Computed values

## monoclinic HfO2 [P21/c], interstitial Ni, charge +1, spin 1/2, about Ci symmetry
r2SCAN on HSE06 geometries results
spin population summed over all Hf atoms: -0.03 electrons
spin population summed over all Ni atoms: 0.87 electrons
spin population summed over all O atoms: 0.16 electrons

## IrAl [Pm-3m], antisite aluminum on the iridium sublattice
RPBE + defect scattering theory results
remark: not checked against measurements; spin-orbit coupling would change it
residual resistivity per atomic percent in the dilute limit: 9.91 μΩ cm per at.%

## amorphous In-Zn oxide (In:Zn = 1:2), O vacancy (charge +1; the missing O was bonded to 1 In and 3 Zn; nearest metals Zn at 1.7 Å, In at 1.8 Å, Zn at 2.2 Å, Zn at 2.7 Å and In at 3.2 Å)
HSE06 on r2SCAN geometries results
remark: not checked against measurements; a learned potential made the glass; it may ionize in a larger cell; this form is never the stable one in HSE06
In, Ga and H hyperfine-induced ESR width (SD of the full spectrum about its centre): 222.3 mT
second-moment width √M2 of the full In, Ga and H ESR hyperfine envelope omitting the nucleus with the largest share of M2: 22.1 mT
participation ratio (PR) of the spin density as a fraction of a roughly 160-atom cell: 0.063

## Cl-passivated 2×1 Si(100) surface with each dimer atom capped by a single Cl, one impact of a neutral 50 eV Ar atom, incident at 55° from the normal, on a line that passes 1.76 Å from Cl 1.9 Å above the top and 0.50 Å from Cl 1.9 Å above the top, slab at 0 K
r2SCAN+rVV10 on r2SCAN geometries results
remark: not checked against measurements; one trajectory, not a mean
permanent energy change of the relaxed substrate and any sputtered or scattered species at rest, referenced to the unbombarded substrate and free projectile: 4.93 eV

## Cu + Re system (two neutral atoms in free space), lowest-energy electronic state found
scalar-relativistic r2SCAN results
energy of the highest occupied orbital at an internuclear distance of 1.4 Å: -4.52 eV
energy of the highest occupied orbital at an internuclear distance of 1.5 Å: -3.80 eV
energy of the highest occupied orbital at an internuclear distance of 1.6 Å: -3.61 eV
energy of the highest occupied orbital at an internuclear distance of 1.8 Å: -4.03 eV
energy of the highest occupied orbital at an internuclear distance of 2 Å: -4.14 eV
energy of the highest occupied orbital at an internuclear distance of 2.2 Å: -4.23 eV

## single Al atom on free-standing ML 1H-MoTe2 with one empty Te column
RPBE on r2SCAN+rVV10 geometries results
remark: the same calculation in r2SCAN+rVV10 missed its lab check
binding energy at the most stable site, relative to the free atom (positive = bound): 2.66 eV
energy at the most stable site relative to an adatom on the pristine sheet: -1.73 eV

## hexagonal dipalladium silicide
rev-vdW-DF2 results
remark: counts from a falsely ferromagnetic state of an element
formation enthalpy: -0.67 eV atom⁻¹
experimental value: formation enthalpy -240.2 kJ/mol, or -0.8297 eV/atom

## tetragonal (P42/nmc) HfO2 with Ti on 6.25% of the cation sites, clamped to the polar phase's (111) plane at +1% biaxial strain, in its own lowest orientation, one quasi-random Hf30Ti2O64 cell
PBEsol results
remark: the same calculation in r2SCAN+rVV10 missed its lab check; the tetragonal cell is distorted, and is tetragonal only on average
mean static k value at fixed strain: 52.2
out-of-plane static dielectric constant (constant strain, fourfold axis ~55° from the surface normal): 56.9
lowest principal clamped static permittivity ε^S: 19.8
middle eigenvalue of the static dielectric tensor at fixed strain: 48.2
largest principal static dielectric constant at fixed strain: 88.7

## Ge (germanium) [Fd-3m], [111] compression with full transverse and shear relaxation
r2SCAN results
(V − V0)/V0 at 0.8% strain in compression: -0.6 %
(V − V0)/V0 at 2% strain in compression: -1.4 %
(V − V0)/V0 at 4% strain in compression: -2.6 %
(V − V0)/V0 at 6% strain in compression: -3.9 %
(V − V0)/V0 at 8% strain in compression: -5.0 %
(V − V0)/V0 at 10% strain in compression: -5.9 %

## melt-quenched amorphous InGaZnO4 (quench rate 3 K/ps), In atom (bonded to 6 O; 2.81 Å from the defect) at interstitial H (charge -1; as a hydroxyl; nearest metals Ga at 2.4 Å, In at 2.5 Å, In at 2.8 Å, In at 3.2 Å and Zn at 3.3 Å)
LAK on r2SCAN geometries results
remark: such values missed their lab check, which had only other elements; a learned potential made the glass; it may ionize in a larger cell; metals trap two of the electrons, and in HSE06 such forms are almost never as stable as charge +1; includes a lasting rearrangement of the glass
indium-115 quadrupolar coupling C_Q: 173 MHz

## Li + Bi system (two neutral atoms in free space), lowest-energy spin-unrestricted solution found
scalar-relativistic r2SCAN results
excess of α over β electrons at an interatomic distance of 0.125 Å: 0.00
excess of α over β electrons at an interatomic distance of 0.15 Å: 0.00
excess of α over β electrons at an interatomic distance of 0.2 Å: 0.00
excess of α over β electrons at an interatomic distance of 0.25 Å: 0.00
excess of α over β electrons at an interatomic distance of 0.3 Å: 0.00
excess of α over β electrons at an interatomic distance of 0.35 Å: 0.00

## OH-terminated amorphous Al2O3 (7.2 OH nm⁻²), S atom (bonded to H and C, and to Al of the surface) of intact adsorbed EtSH, surface concentration Γ = 0.90 nm⁻²
PBEsol ΔSCF on r2SCAN+rVV10 geometries results
remark: not checked against measurements; one small patch, and a learned potential made the glass; the surface is metastable, as it has a lower form
S 2p3/2 binding energy shift vs. S bound to H and C in gaseous EtSH: 0.14 eV

## surface reaction Al(CH3)2* + ScI3* ⟶ Al(CH3)2I* + ScI2* on the Al/Sc-terminated Al3Sc(111) slab
RPBE//rev-vdW-DF2 results
remark: the saddle is only one stage's, and another may be higher; the barrier may be too low, as DFT didn't follow the whole path; DFT didn't follow the whole path; the top lies below the separated reactants or products
ΔE‡ from the separately adsorbed reactants: 0.68 eV

## Fe + Tl system (two neutral atoms in free space), pair energy minus the sum of the isolated-atom energies, lowest state found
scalar-relativistic LDA results
remark: not checked against measurements; lacks spin-orbit coupling, which matters here
V(r = 1.6 Å): 11.81 eV
V(r = 1.8 Å): 3.390 eV
V(r = 2 Å): -0.249 eV
V(r = 2.2 Å): -1.784 eV
V(r = 2.4 Å): -2.359 eV

## α-cristobalite SiO2(101) with a single-silanol density of 4.9 nm⁻², band of the umbrella of CH3 bonded to N (2 modes per cell) at the reacting site after the step O-H* + Mo(NtBu)2(NMe2)2 → O-Mo(NtBu)2(NMe2)* + HNMe2, cell area 1.6 nm²
PBEsol results
remark: such values missed their lab check in r2SCAN+rVV10; the product may have lower forms
intensity-weighted average harmonic wavenumber: 1376 1/cm

## Mo_3 cluster on TiN(111) with F at 100% of the next-layer N sites, adsorbed without reacting with the surface
PBEsol results
remark: the same calculation in r2SCAN+rVV10 missed its lab check; rests on an intact structure that is metastable against reacting with the surface; an idealized termination
energy of the heaped or upright form less the flat-lying form: 0.00 eV

## gaseous CH2FCl, name: chlorofluoromethane
binary-encounter-Bethe (BEB) theory on Hartree-Fock orbitals with an ωB97M-V threshold results
remark: not checked against measurements
electron energy at the peak of the ionisation cross section: 86 eV

## the gas-phase dissociation GeHMeCl → GeHCl + CH3
ωB97M-V//ωB97X-D3(BJ) results
remark: not checked against measurements
ΔE_diss(0 K): 1.72 eV

## clean (110) surface of RuAl, surface Al atom (bonded to 6 Ru and 3 Al, and to Si of the adsorbate; 0.1 Å below the adsorbate-free surface's top heavy atom; one of 2 alike) beside intact adsorbed SiH3, surface concentration Γ = 1.00 nm⁻²
PBEsol ΔSCF on r2SCAN+rVV10 geometries results
remark: its lab check passed, but had no case like this; partly dissociated, with a bond stretched by over 18%; at best metastable, as a reacted form is lower
Al 2p3/2 CLS relative to the substrate component: 0.06 eV

## SrO termination of the clean tetragonal SrTiO3(001) surface, etch step SF4(g) → F (on 2 Sr) + F (on 3 Sr and 1 Ti) + SF2 (on 2 O and 2 Sr) (SF4 breaking its S-F bond), 1.21 nm² surface cell
r2SCAN+rVV10 results
change in zero-point energy from the separated reactants to the product: -0.01 eV

## the gas-phase dissociative ionization e⁻ + SnMeEt → SnMe + C2H5⁺ + 2 e⁻
CCSD(T)//ωB97X-D3(BJ) results
remark: not checked against measurements
thermodynamic threshold energy at 0 K: 10.29 eV

## same-plane selenium divacancy in freestanding single-layer GeSe with the puckered structure
rev-vdW-DF2 results
remark: its spin or shape changed in this method; such values missed their lab check
E(+2/+1) - E_VBM: -0.49 eV
E_CBM - E(+2/+1): 1.68 eV
position of the +2/+1 defect transition level relative to E_vac: -5.20 eV
E(−1/−2) - E_VBM: 1.12 eV
E_CBM - E(−1/−2): 0.06 eV
position of the -1/-2 defect transition level relative to E_vac: -3.59 eV

## Ta(NMe2)5 adsorbed on bare C54-TiSi2(001), adsorbed without dissociation, 0.64/nm²
r2SCAN+rVV10 results
remark: the thin slab distorts; the surface is metastable, as it has a lower form; at best metastable, as a reacted form is lower in r2SCAN+rVV10
deformation energy of the substrate: 0.05 eV
adsorbate contribution to the deformation energy: 0.17 eV
interaction energy between the deformed adsorbate and the deformed surface: -1.80 eV
nonlocal correlation contribution to the adsorption energy (dispersion): -0.90 eV

## antipolar orthorhombic (Pbca) ZrO2 with Y on 6.25% of the cation sites and compensating vacancies on 1.56% of the O sites, clamped to the polar phase's (001) plane at +3% biaxial strain, in its own lowest orientation, one quasi-random Zr30Y2O63 cell
LDA results
remark: not checked against measurements
ΔE relative to the polar Pca2_1 film: -27.4 meV per formula unit